When a (1 1 0)-oriented surface of ScTi4Ir5 in P4/mmm (slab thickness = 8.3 Å) is calculated with LDA (remark: doubtful), the mean density of states in a window of roughly ±0.2 eV centred on EF is 0.760 states/eV per atom.